Q: What does ωB97M-V/SMD//B3LYP-D4 give for the fourth transition state in the aqueous cleavage of the Si-O bond of SiF3-OSi(OH)3 (a cluster model of SiO2) by water (helped by ethylenediamine) (3 further explicit waters, etchant at 1 mol/L, associative path; at this point: Si-O breaks and H transfer)?
A: The Si(central)–O(leaving) Wiberg index is 0.17, the IAO partial charge of the central Si is 1.96 e and the IAO charge on the leaving O is -0.90 e.

Q: What does HSE06 on r2SCAN geometries give for a Zn atom (bonded to 4 O; 3.52 Å from the defect) at an O vacancy (charge 0; the missing O was bonded to 2 In, 1 Ga and 1 Zn; nearest metals Zn at 1.4 Å, In at 2.3 Å, In at 2.4 Å, Ga at 2.4 Å and Zn at 3.5 Å) in amorphous In-Ga-Zn oxide (In:Ga:Zn = 2:1:1) (remark: such values missed their lab check; a learned potential made the glass; it may ionize in a larger cell)?
A: The C_Q(⁶⁷Zn) is -22.2 MHz.

Q: What does r2SCAN-D4/SMD//B3LYP-D4 give for the aqueous-phase NH3 attack that cleaves the Al–O bond of the Al-silicate model cluster Al(OH)2(H2O)-OSi(OH)3 (3 additional explicit waters, etchant concentration 1 mol/L, via initial coordination of the entering group to the metal) (remark: this method missed its lab check; includes the metal's uptake of water; the metal may hold too few waters; forms with a further bridge, which can be much lower, were left out)?
A: The relative Gibbs energy of the post-reaction complex (25 °C, separated reactants as zero) is -4.8 kJ mol⁻¹.

Task: estimate the rev-vdW-DF2 result for the reaction hfac* → CHC(CF3)O* + CF3CO* on Ir(111) (hfac: hexafluoroacetylacetonate) (remark: this method missed its lab check).
Answer: transition-state energy relative to the adsorbed reactant 0.44 eV

Q: What does scalar-relativistic Hartree-Fock give for a free pair of neutral neon and indium atoms (b = 0 trajectory on the lowest electronic state found, as a function of relative translational energy) (remark: not checked against measurements)?
A: The closest-approach distance at 1 eV is 2.158 Å, the closest-approach distance at 3 eV is 1.811 Å, the closest-approach distance at 10 eV is 1.494 Å, the closest-approach distance at 30 eV is 1.242 Å, the closest-approach distance at 100 eV is 0.975 Å and the closest-approach distance at 300 eV is 0.721 Å.

Q: What does HSE06 ΔSCF on r2SCAN+rVV10 geometries give for a surface Si atom (bonded to 3 Si, and to N of the adsorbate; 0.4 Å below the adsorbate-free surface's top heavy atom) beside intact adsorbed tBuNH2 on bare Si(100), with buckled dimers (p(2×2)) (coverage 0.85 per nm²)?
A: The Si 2p3/2 XPS peak position on a binding-energy scale zeroed at the adsorbate-free surface's vacuum level and calibrated with one measured line is 105.10 eV and the silicon 2p3/2 core-electron binding energy shift (ΔCEBE) from the same level in the substrate is 0.80 eV.

Q: What does rev-vdW-DF2 give for Rh(PF3)3 adsorbed on Rh(111) (remark: this method missed its lab check; a bond is so stretched that an adsorbate may be little more than its pieces; some starts fell apart, so it may be short-lived)?
A: The formation energy (reference phases: Rh(s), HF(g), PH3(g), H2(g)) is -7.78 eV.

Task: estimate the PBEsol on r2SCAN+rVV10 geometries result for a shorted capacitor of polar (Pca21) Hf0.5Zr0.5O2 (001) between Rh(110) electrodes (8 cation planes thick, ordered alloy, fcc Rh strained to fit the film, abrupt single-domain model, polarization counted from cubic fluorite, polarized from bottom to top, with one O vacancy in the outermost layer at the top interface, one per 79 Å², neutral cell) (remark: not checked against measurements).
Answer: E_f(vacancy) (vs. O2 at 0 K, uncorrected) 3.69 eV

Task: estimate the HSE06 on r2SCAN geometries result for an O atom (bonded to 1 In, 1 Ga and 1 Zn; 3.19 Å from the defect) at an O vacancy holding one H (charge -1; as H on metal; the missing O was bonded to 3 In; nearest metals In at 1.7 Å, In at 2.1 Å, In at 2.3 Å, Ga at 3.0 Å and Zn at 3.1 Å) in a-InGaZnO (In:Ga:Zn = 4:2:3) (remark: such values missed their lab check; a learned potential made the glass; it may ionize in a larger cell; metals trap two of the electrons, and in HSE06 such forms are almost never as stable as charge +1; the sign means little, as η is near 1).
Answer: ¹⁷O C_Q 4.83 MHz

Task: estimate the HSE06-D3//r2SCAN+rVV10 result for HNEt2 adsorbed on amorphous HfO2 with 6.7 OH per nm² (coverage 0.84 per nm², intact) (remark: not checked against measurements; one small patch, and a learned potential made the glass).
Answer: electronic adsorption energy ΔE_ads, exothermic negative -1.47 eV

Q: What does HSE06 hybrid DFT give for the oxygen-hydrogen pair (O_i–H_i) in sapphire (alumina) (spin-1/2 center with charge 0 and roughly C1 symmetry) (remark: this charge is never the stable one)?
A: The combined contribution of all aluminum atoms to the net spin magnetisation is -0.02 electrons, the combined contribution of all hydrogen atoms to the net spin magnetisation is 0.01 electrons and the combined contribution of all oxygen atoms to the net spin magnetisation is 1.01 electrons.

Task: estimate the ωB97M-V//ωB97X-D3(BJ) result for gaseous SnH(NMe2)2⁺ (cation of: bis(dimethylamido)hydridotin).
Answer: lowest-energy spin multiplicity 1

Task: estimate the PBEsol on HSE06 geometries result for copper substituting for silicon (Cu_Si) in zinc-blende Si0.5Ge0.5 (F-43m) (an ordered alloy, charge -2, spin 1/2, about Cs symmetry, nucleus: Cu with 4 Ge at 2.32 to 2.36 Å, part of the defect, 2.36 Å from the atom with the most spin) (remark: not checked against measurements).
Answer: nuclear quadrupole coupling constant e²qQ/h of ⁶³Cu -30.8 MHz

Task: estimate the r2SCAN meta-GGA result for Ga,Ta-codoped polar orthorhombic ZrO2 (Pca2₁) with 3.12% Ga and 3.12% Ta on the cation sites (stress-free, single Zr30GaTaO64 special quasirandom structure, collective polarization reversal through the nonpolar tetragonal intermediate) (remark: not checked against measurements).
Answer: polarisation switching barrier 28.4 meV per formula unit, energy of the polarization-reversed state with respect to the starting state, for a fixed dopant arrangement 0.3 meV per formula unit and spontaneous polarization Ps (half the switched charge along c) 48.8 μC/cm2

Q: What does RPBE-D3//r2SCAN+rVV10 give for Sn(NMe2)4 adsorbed on amorphous SiO2 with 4.1 OH per nm² (molecularly adsorbed at 0.69 per nm²) (remark: the same calculation in r2SCAN+rVV10 missed its lab check; one small patch, and a learned potential made the glass; the surface is metastable, as it has a lower form; at best metastable, as a reacted form is lower in r2SCAN+rVV10)?
A: The electronic adsorption energy ΔE_ads, exothermic negative is -1.56 eV.

Task: estimate the RPBE//rev-vdW-DF2 result for the reaction Ti(N(CH3)2)3(NH2)(Cp)* + H* → Ti(N(CH3)2)2(NH2)(Cp)* + HN(CH3)2* on N/Ti-terminated TiN(100) (remark: the saddle is only one stage's, and another may be higher; DFT didn't follow the whole path).
Answer: transition-state energy relative to the separately adsorbed reactants 0.75 eV

Task: estimate the HSE06 ΔSCF on r2SCAN+rVV10 geometries result for an Al atom (bonded to 3 N, and to N of the surface) of intact adsorbed Al(NMe2)3 on β-Si3N4(0001) slab terminated by 6.0 NH2 and 6.0 NH per square nanometer of surface (surface coverage 0.67 nm⁻²) (remark: its lab check passed, but had no case like this; its calibration, in a metal, may not carry over).
Answer: Al 2p3/2 XPS peak position on a binding-energy scale zeroed at the adsorbate-free surface's vacuum level and calibrated with one measured line 76.56 eV

Task: estimate the r2SCAN meta-GGA result for interstitial Ba in amorphous SiO2 (charge state +2, EF at midgap, averaged over the lowest-energy site of each cell) (remark: not checked against measurements; a learned potential made the glass).
Answer: formation energy in the Ba-rich limit (bulk Ba reference) -2.93 eV and formation energy with μ_Ba set to the energy of an isolated Ba atom -4.94 eV

Task: estimate the TASK on r2SCAN geometries result for R3m-structured InGaZnO4 with 7.7×10²⁰ Ca atoms per cubic centimeter in place of 6.25% of its Zn atoms (layered Ga/Zn ordering, periodically repeated neutral impurities, r2SCAN lattice of the pure host crystal, spin-orbit coupling not included) (remark: not checked against measurements).
Answer: no. of free carriers per dopant (host conduction or valence band) 0.00

Q: What does rev-vdW-DF2 on r2SCAN+rVV10 geometries give for Al single atom on free-standing 1L h-BN with a four-atom vacancy cluster (one N plus three neighbours) terminated by 6 H, one per rim atom (remark: not checked against measurements)?
A: The penetration barrier through the sheet from the landing site is 1.05 eV.

Q: What does ωB97M-V//ωB97X-D3(BJ) give for gaseous Al(C5Me5) (name: (pentamethylcyclopentadienyl)aluminium)?
A: The Al 3s character of the orbital vacated on vertical ionization is 70 %, the Al 3p character of the orbital vacated on vertical ionization is 18 %, the C 2p character of the orbital vacated on vertical ionization is 9 % and the rms radius of the hole orbital for vertical ionization is 1.8 Å.

Task: estimate the PBE0-D3(BJ) result for gaseous ZrF4(PMe3).
Answer: dipole moment μ 6.13 D, highest occupied molecular orbital eigenvalue, ε_HOMO -7.76 eV, calculated H-L gap 7.09 eV, zero-point vibrational energy 320.6 kJ mol⁻¹, standard molar entropy S°_m(298 K) 496 J/(mol K) and harmonic vibrational frequency of the most intense IR band 641 1/cm

Q: What does r2SCAN meta-GGA give for Mo self-diffusion in bulk bcc Mo (remark: this method missed its lab check)?
A: The Mo vacancy formation energy is 3.06 eV and the self-interstitial formation energy in Mo is 7.97 eV.

Q: What does HSE06 hybrid DFT give for the Σ5 (310)[001] symmetric tilt grain boundary in diamond-cubic Ge (remark: from thin grains and few k-points, so it can be tenths of an eV off)?
A: The calculated energy gap Eg is 1.38 eV, the highest occupied eigenvalue relative to the bulk VBM is -0.33 eV and the lowest empty level relative to the bottom of the bulk conduction band is 0.34 eV.

Q: What does scalar-relativistic r2SCAN give for a free pair of neutral lithium and molybdenum atoms (lowest-energy electronic solution found)?
A: The energy of the HOMO with the atoms 0.35 Å apart is -4.56 eV, the energy of the HOMO with the atoms 0.4 Å apart is -4.08 eV, the energy of the HOMO with the atoms 0.45 Å apart is -3.74 eV, the energy of the HOMO with the atoms 0.5 Å apart is -3.48 eV, the energy of the HOMO with the atoms 0.6 Å apart is -5.09 eV and the energy of the HOMO with the atoms 0.7 Å apart is -5.14 eV.

Task: estimate the r2SCAN meta-GGA result for slip by 1/6[11-2] on the (111) plane in Au (gold) (Fm-3m) (remark: not checked against measurements).
Answer: unstable stacking energy, atoms relaxed only perpendicular to the fault plane 76.1 mJ/m², position of the unstable stacking fault as a fraction of the slip vector (normal relaxation only) 0.55, ideal shear strength (atoms relaxed only normal to the slip plane) 1.34 GPa and generalised stacking fault energy at complete slip, with relaxation restricted to the normal direction 31.0 mJ/m²

Task: estimate the HSE06 (relaxed in HSE06) result for interstitial O in amorphous In-Zn-O with an In/Zn atomic ratio of 5/1 (site optimized at q = 0 to a peroxide unit, with In neighbors 2.16 and 2.24 Å from one O and 2.16 and 2.28 Å from the other) (remark: a learned potential made the glass; not checked against measurements, and a related check on crystals missed; one site in one model; includes a lasting rearrangement of the glass).
Answer: Ec − ε(0/-1) -0.02 eV, Ec − ε(-1/-2) 0.80 eV, ε(0/-2) − Ev 1.44 eV, ε(0/-1) − Ev 1.85 eV and ε(-1/-2) − Ev 1.03 eV

Task: estimate the HSE06 on r2SCAN geometries result for an O atom (bonded to 1 Ga and 2 Zn at 1.90 to 1.96 Å) in low-density a-InGaZnO4 (ρ = 5.24 g/cm³) (melt-quench model no. 6, without defects) (remark: such values missed their lab check; a learned potential made the glass).
Answer: ¹⁷O C_Q -2.95 MHz

Task: estimate the optB88-vdW//rev-vdW-DF2 result for BHCl* → BH* + Cl* on Cu(111) (remark: the same calculation in rev-vdW-DF2 missed its lab check).
Answer: transition-state energy relative to the adsorbed reactant 0.46 eV

Q: What does HSE06 on r2SCAN geometries give for an O atom (bonded to 1 Ga and 2 Zn; 3.78 Å from the defect) at an O vacancy holding one H (charge +1; as H on metal; the missing O was bonded to 2 Ga and 1 Zn; nearest metals Ga at 2.0 Å, Ga at 2.0 Å, Zn at 2.9 Å, Ga at 3.2 Å and Ga at 3.3 Å) in a-InGaZnO (In:Ga:Zn = 1:3:2) (remark: such values missed their lab check; a learned potential made the glass)?
A: The ¹⁷O C_Q is 5.35 MHz.

Task: estimate the r2SCAN+rVV10//rev-vdW-DF2 result for CH3CH2CH3 adsorbed on Si-terminated tetragonal MoSi2(112) (remark: the same calculation in rev-vdW-DF2 missed its lab check).
Answer: adsorbate binding energy (negative = attractive) -0.32 eV and formation energy w.r.t. CH4(g) + H2(g) 1.19 eV

Task: estimate the r2SCAN+rVV10 with HSE06 band edges result for indium substituting for molybdenum (In_Mo) in 2H-molybdenum diselenide (P63/mmc) (at the chemical-potential limit giving the lowest formation energy, Δμ(In) = -1.68 eV, Δμ(Mo) = -2.27 eV (elemental references)) (remark: not converged with the cell's size; not checked against measurements).
Answer: defect formation energy of the +1 charge state for EF at the valence band edge 3.62 eV